First-principles data

Task: estimate the DFT-PBEsol result for C49-TiSi2 (001) (8.8 Å film).
Answer: near-Fermi-level density of states (DOS, window half-width ≈ 0.2 eV) 0.340 states/eV per atom

Q: What does DFT (LDA) give for rock salt ZrN (001) in Fm-3m (13.8 Å film)?
A: The near-Fermi-level density of states (DOS, window half-width ≈ 0.2 eV) is 0.281 states/eV per atom.

Q: What does AM05 give for tetragonal rutile VO2?
A: The near-Fermi-level density of states (DOS, window half-width ≈ 0.2 eV) is 0.538 states/eV per atom, the spin polarization near the Fermi level is 73.07 % and the highest spin magnetic moment among all atomic sites is 0.776 μB.

Task: estimate the DFT-r2SCAN result for RhO2 (001) in P42/mnm (7.7 Å film).
Answer: near-Fermi-level density of states (DOS, window half-width ≈ 0.2 eV) 0.816 states/eV per atom